DFT results

## Ga2AuFe (space group Pmma)
PBEsol+DMFT results
largest local d moment surviving at long times in the paramagnet: 0.812 μB
instantaneous d-shell moment (maximum over sites): 1.877 μB
quasiparticle mass renormalization: 1.939

## gamma-AlTi (space group P4/mmm)
PBEsol+DMFT results
largest local d moment surviving at long times in the paramagnet: 0.309 μB
instantaneous d-shell moment (maximum over sites): 1.660 μB
quasiparticle mass renormalization: 1.313

## VGaO4 (space group P2/c)
PBEsol+DMFT results
largest local d moment surviving at long times in the paramagnet: 0.000 μB
instantaneous d-shell moment (maximum over sites): 1.446 μB

## Co3Fe3Pd2Pt2 (space group Pmn21), 2/2 superlattice
PBEsol+DMFT results
largest local d moment surviving at long times in the paramagnet: 2.515 μB
instantaneous d-shell moment (maximum over sites): 2.765 μB

## Fe6WMo (space group C2/m), 2/2 superlattice
PBEsol+DMFT results
largest local d moment surviving at long times in the paramagnet: 2.093 μB
instantaneous d-shell moment (maximum over sites): 2.514 μB

## AlCuNiHf (space group P-3m1)
PBEsol+DMFT results
largest local d moment surviving at long times in the paramagnet: 0.039 μB
instantaneous d-shell moment (maximum over sites): 1.020 μB
quasiparticle mass renormalization: 1.076

## Co2InS2 (space group I4/mmm)
PBEsol+DMFT results
largest local d moment surviving at long times in the paramagnet: 0.417 μB
instantaneous d-shell moment (maximum over sites): 1.498 μB
quasiparticle mass renormalization: 1.565

## Mn2SSe2, two-dimensional structure, parallel bilayer, Se-on-S stacking
PBEsol+DMFT results
largest local d moment surviving at long times in the paramagnet: 3.826 μB
instantaneous d-shell moment (maximum over sites): 3.965 μB

## Ga2Al2CoFe2 (space group Fmmm), 1/1 superlattice
PBEsol+DMFT results
largest local d moment surviving at long times in the paramagnet: 0.282 μB
instantaneous d-shell moment (maximum over sites): 1.686 μB
quasiparticle mass renormalization: 1.420

## CdCoLa2Mg (space group P4/mmm)
PBEsol+DMFT results
largest local d moment surviving at long times in the paramagnet: 0.076 μB
instantaneous d-shell moment (maximum over sites): 1.337 μB
quasiparticle mass renormalization: 1.058

## Sc2IrCo (space group Fm-3m)
PBEsol+DMFT results
largest local d moment surviving at long times in the paramagnet: 0.318 μB
instantaneous d-shell moment (maximum over sites): 1.442 μB
quasiparticle mass renormalization: 1.598

## CdNb2Ti (space group P42/mmc)
PBEsol+DMFT results
largest local d moment surviving at long times in the paramagnet: 0.273 μB
instantaneous d-shell moment (maximum over sites): 1.784 μB
quasiparticle mass renormalization: 1.213

## Ni3Ir3Hf2 (space group Pmmm)
PBEsol+DMFT results
largest local d moment surviving at long times in the paramagnet: 0.148 μB
instantaneous d-shell moment (maximum over sites): 1.045 μB
quasiparticle mass renormalization: 1.305

## MnMoCo2Ni4 (space group P4/mmm), 2 + 2 superlattice
PBEsol+DMFT results
largest local d moment surviving at long times in the paramagnet: 3.263 μB
instantaneous d-shell moment (maximum over sites): 3.482 μB

## RhCuCo4Ti2 (space group P4/mmm), 2/2 superlattice
PBEsol+DMFT results
largest local d moment surviving at long times in the paramagnet: 0.348 μB
instantaneous d-shell moment (maximum over sites): 1.621 μB
quasiparticle mass renormalization: 1.554

## TiZrHf2N2 (space group P2/m), 2/2 superlattice
PBEsol+DMFT results
largest local d moment surviving at long times in the paramagnet: 0.142 μB
instantaneous d-shell moment (maximum over sites): 1.488 μB
quasiparticle mass renormalization: 1.060